a Ga dangling bond (backed by two As and one O) with Si in place of the Ga near the interface of Al2O3 on Ga-terminated GaAs(001), 0.5 Å into the GaAs from interface 2, the lower cation-terminated (001) face of GaAs against Al2O3
functional: TASK
remark: one site in one model; one charge is only metastable; includes a wider rearrangement of the stack; the same calculation in HSE06 missed its lab check
energy of the 0/-1 transition level relative to the valence-band edge of GaAs: 2.27 eV

near-interface V_Ga at HfO<sub>2</sub>/GaAs(110), 3.3 Å into GaAs from interface 2, lower (110) face of GaAs against HfO<sub>2</sub>, site bonded to 4 As
functional: DFT (r2SCAN)
remark: one site in one model; one charge is only metastable; the defect moves or rebonds away from this site; includes a wider rearrangement of the stack; not converged with the cell's size; the same calculation in HSE06 missed its lab check
energy of the +2/+1 transition level relative to the valence-band edge of GaAs: -0.41 eV